Computed values

At the G0W0@ωB97X-D3(BJ)//ωB97X-D3(BJ) level, gaseous SeH(OSiMe3) (name: hydrido(trimethylsiloxo)selenium) (remark: not checked against measurements) shows an EB of occupied level 13 (numbered from the HOMO, degenerate levels grouped) of 22.1 eV, an EB of occupied level 14 (numbered from the HOMO, degenerate levels grouped) of 22.2 eV, an EB of occupied level 15 (numbered from the HOMO, degenerate levels grouped) of 23.1 eV and an EB of occupied level 16 (numbered from the HOMO, degenerate levels grouped) of 30.4 eV.
At the G0W0@ωB97X-D3(BJ)//ωB97X-D3(BJ) level, gaseous WCl5(NH2) (name: amidopentachlorotungsten) (remark: not checked against measurements) shows an EB of occupied level 13 (numbered from the HOMO, degenerate levels grouped) of 18.2 eV, an EB of occupied level 14 (numbered from the HOMO, degenerate levels grouped) of 24.8 eV, an EB of occupied level 15 (numbered from the HOMO, degenerate levels grouped) of 25.1 eV, an EB of occupied level 16 (numbered from the HOMO, degenerate levels grouped) of 25.7 eV and an EB of occupied level 17 (numbered from the HOMO, degenerate levels grouped) of 27.7 eV.
At the G0W0@ωB97X-D3(BJ)//ωB97X-D3(BJ) level, gaseous SiMe2(SH) (name: dimethyl(sulfanyl)silicon) (remark: not checked against measurements) shows an EB of occupied level 13 (numbered from the HOMO, degenerate levels grouped) of 22.4 eV and an EB of occupied level 14 (numbered from the HOMO, degenerate levels grouped) of 23.1 eV.
According to G0W0@ωB97X-D3(BJ)//ωB97X-D3(BJ), gaseous In(NCO)2 (name: bis(isocyanato)indium) (remark: not checked against measurements) has an EB of occupied level 13 (numbered from the HOMO, degenerate levels grouped) of 33.7 eV.
According to G0W0@ωB97X-D3(BJ)//ωB97X-D3(BJ), gaseous HfF4(NCMe) (name: (acetonitrile)tetrafluorohafnium) (remark: not checked against measurements) has an EB of occupied level 13 (numbered from the HOMO, degenerate levels grouped) of 35.1 eV.
At the G0W0@ωB97X-D3(BJ)//ωB97X-D3(BJ) level, gaseous Zr(MeCp)2Me(OMe) (name: methoxo(methyl)bis(methylcyclopentadienyl)zirconium) (remark: not checked against measurements) shows an EB of occupied level 13 (numbered from the HOMO, degenerate levels grouped) of 14.5 eV, an EB of occupied level 14 (numbered from the HOMO, degenerate levels grouped) of 14.5 eV, an EB of occupied level 15 (numbered from the HOMO, degenerate levels grouped) of 14.9 eV, an EB of occupied level 16 (numbered from the HOMO, degenerate levels grouped) of 15.1 eV, an EB of occupied level 17 (numbered from the HOMO, degenerate levels grouped) of 16.6 eV and an EB of occupied level 18 (numbered from the HOMO, degenerate levels grouped) of 17.6 eV.
At the G0W0@ωB97X-D3(BJ)//ωB97X-D3(BJ) level, gaseous acac (name: the neutral radical of the acetylacetonato ligand) (remark: not checked against measurements) shows an EB of occupied level 13 (numbered from the HOMO, degenerate levels grouped) of 15.2 eV, an EB of occupied level 14 (numbered from the HOMO, degenerate levels grouped) of 15.3 eV, an EB of occupied level 15 (numbered from the HOMO, degenerate levels grouped) of 15.4 eV, an EB of occupied level 16 (numbered from the HOMO, degenerate levels grouped) of 15.9 eV, an EB of occupied level 17 (numbered from the HOMO, degenerate levels grouped) of 16.3 eV and an EB of occupied level 18 (numbered from the HOMO, degenerate levels grouped) of 16.7 eV.
At the G0W0@ωB97X-D3(BJ)//ωB97X-D3(BJ) level, gaseous Mo(NtBu)F (name: (tert-butylimido)fluoromolybdenum) (remark: not checked against measurements) shows an EB of occupied level 13 (numbered from the HOMO, degenerate levels grouped) of 14.3 eV, an EB of occupied level 14 (numbered from the HOMO, degenerate levels grouped) of 15.5 eV, an EB of occupied level 15 (numbered from the HOMO, degenerate levels grouped) of 16.0 eV, an EB of occupied level 16 (numbered from the HOMO, degenerate levels grouped) of 18.0 eV, an EB of occupied level 17 (numbered from the HOMO, degenerate levels grouped) of 22.6 eV and an EB of occupied level 18 (numbered from the HOMO, degenerate levels grouped) of 23.1 eV.
According to G0W0@ωB97X-D3(BJ)//ωB97X-D3(BJ), gaseous BMe2(dmae) (name: (2-dimethylaminoethoxy)dimethylborane) has an EB of occupied level 13 (numbered from the HOMO, degenerate levels grouped) of 15.4 eV, an EB of occupied level 14 (numbered from the HOMO, degenerate levels grouped) of 15.9 eV, an EB of occupied level 15 (numbered from the HOMO, degenerate levels grouped) of 16.7 eV, an EB of occupied level 16 (numbered from the HOMO, degenerate levels grouped) of 17.1 eV, an EB of occupied level 17 (numbered from the HOMO, degenerate levels grouped) of 17.7 eV and an EB of occupied level 18 (numbered from the HOMO, degenerate levels grouped) of 19.9 eV.
At the G0W0@ωB97X-D3(BJ)//ωB97X-D3(BJ) level, gaseous TaF3Cl2 (name: dichlorotrifluorotantalum) (remark: not checked against measurements) shows an EB of occupied level 13 (numbered from the HOMO, degenerate levels grouped) of 17.3 eV, an EB of occupied level 14 (numbered from the HOMO, degenerate levels grouped) of 17.8 eV, an EB of occupied level 15 (numbered from the HOMO, degenerate levels grouped) of 25.6 eV, an EB of occupied level 16 (numbered from the HOMO, degenerate levels grouped) of 36.0 eV and an EB of occupied level 17 (numbered from the HOMO, degenerate levels grouped) of 37.0 eV.
According to G0W0@ωB97X-D3(BJ)//ωB97X-D3(BJ), gaseous ZrH(iPr)3 (name: hydridotriisopropylzirconium) (remark: not checked against measurements) has an EB of occupied level 13 (numbered from the HOMO, degenerate levels grouped) of 18.7 eV, an EB of occupied level 14 (numbered from the HOMO, degenerate levels grouped) of 22.3 eV, an EB of occupied level 15 (numbered from the HOMO, degenerate levels grouped) of 24.3 eV, an EB of occupied level 16 (numbered from the HOMO, degenerate levels grouped) of 24.6 eV and an EB of occupied level 17 (numbered from the HOMO, degenerate levels grouped) of 35.6 eV.
According to G0W0@ωB97X-D3(BJ)//ωB97X-D3(BJ), gaseous BrO2 (name: bromine dioxide) (remark: not checked against measurements) has an EB of occupied level 13 (numbered from the HOMO, degenerate levels grouped) of 30.4 eV, an EB of occupied level 14 (numbered from the HOMO, degenerate levels grouped) of 31.1 eV and an EB of occupied level 15 (numbered from the HOMO, degenerate levels grouped) of 34.0 eV.